Calculated properties

film of YSi₂(101̄1) [P6/mmm] on Au₂O₃(010) [Fdd2]
functional: r2SCAN+rVV10
shortest film–substrate distance: 1.63 Å
interface dipole (ID): -2.59 eV